Compound; Space group; System; Theory; Result
ZrHf2S4Se2; Cm; -; rVV10; "hole effective mass m_h* harmonically averaged over directions 0.702 m_e; G_VRH 23.92 GPa; VRH-averaged elastic modulus E 59.23 GPa; Poisson's ratio ν_H in the Hill approximation 0.238"
ordered AgGaSe0.5Te1.5; C2; -; r2SCAN; "hole effective mass m_h* harmonically averaged over directions 0.178 m_e; G_VRH 17.88 GPa; VRH-averaged elastic modulus E 47.82 GPa; Poisson's ratio ν_H in the Hill approximation 0.337; longitudinal wave speed c_L in a polycrystal 3.537 km s⁻¹; aggregate shear-wave velocity V_S 1.753 km s⁻¹"
Ga2Al2In2Te5Se; Cm; -; LDA; hole effective mass m_h* harmonically averaged over directions 0.399 m_e
ZrSSe; Pmn21; sheet, 3 layers; rVV10; hole effective mass m_h* harmonically averaged over directions 0.226 m_e
InAl5As6; P31m; -; PBEsol; "hole effective mass m_h* harmonically averaged over directions 0.247 m_e; G_VRH 35.88 GPa; VRH-averaged elastic modulus E 91.82 GPa; ΔE_mix vs. P63mc InAs and P63mc AlAs 1.995 meV per atom; Poisson's ratio ν_H in the Hill approximation 0.279; Vickers hardness H_V from an empirical formula 5.418 GPa"
Pb2SrTe3; C2/m; -; r2SCAN; hole effective mass m_h* harmonically averaged over directions 0.203 m_e
ordered Ga0.25Al0.75As0.25P0.25Sb0.5; Cm; -; PBEsol; "hole effective mass m_h* harmonically averaged over directions 0.173 m_e; G_VRH 35.11 GPa; VRH-averaged elastic modulus E 88.91 GPa; maximum phonon frequency at Γ (simulation cell) 409.0 cm^-1; ΔE_mix vs. Cm GaAl3As2Sb2 and Cm GaAl3P2Sb2 -2.114 meV per atom; Poisson's ratio ν_H in the Hill approximation 0.266"
InGaAl3Sb5; Imm2; -; r2SCAN+SOC; hole effective mass m_h* harmonically averaged over directions 0.127 m_e